Task: estimate the r2SCAN result for Zr2TiO4 [Fmmm].
Answer: atomic volume 11.7 Å³/atom

Q: What does HSE06 give for the InGaAl3Sb5(11-20) surface [R3m] (4.4 Å thick film)?
A: The electron affinity (EA) is 3.49 eV.

Q: What does HSE06 give for the Hg2Zn3S5(100) surface [Imm2] (7.8 Å thick film)?
A: The electron affinity (EA) is 4.00 eV.

Q: What does r2SCAN give for the neutral Li interstitial in Y2Sc4AlN7 [R-3m] (42-atom host supercell, chemical potentials taken from the elemental phases)?
A: The energy of formation is 2.05 eV.